Computed values

Task: estimate the B3PW91 result for monoclinic Cs3 F6 Rh1 (C2/m, No. 12) (+1% [010] uniaxial strain).
Answer: calculated energy band gap 4.79 eV

Q: What does r²SCAN+SOC give for orthorhombic As1 C1 Lu3 (Cmcm, No. 63)?
A: The calculated energy band gap is 0.00 eV.

Q: What does EV93 give for orthorhombic carbon disulfide (Pbcn, No. 60) (at a pressure of 0.5 GPa)?
A: The calculated energy band gap is 3.01 eV.

Q: What does N12 give for tetragonal Cu2 Fe1 Pd1 (I-4m2, No. 119) (up-up-down spin configuration)?
A: The calculated energy band gap is 0.00 eV.

Task: estimate the LC-ωPBE result for GdCdAsO (P4/nmm) (on the lattice of GdZnAsO) (remark: doubtful: the k-points may have missed a band edge, or a crossing of bands).
Answer: calculated energy band gap 6.17 eV

Task: estimate the r²SCAN+rVV10 result for orthorhombic Si6 Ta1 V2 (C222, No. 21) ((001) plane strained biaxially by +1.5%).
Answer: calculated energy band gap 0.00 eV

Q: What does hybrid DFT (HSE06) give for tetragonal Ge1 Rh2 Si1 Sr2 (P4mm, No. 99) ((001) plane strained biaxially by -2%)?
A: The calculated energy band gap is 0.00 eV.

Q: What does DFT (PBEsol) give for tetragonal Cu1 Ir3 (I4/mmm, No. 139)?
A: The calculated energy band gap is 0.00 eV.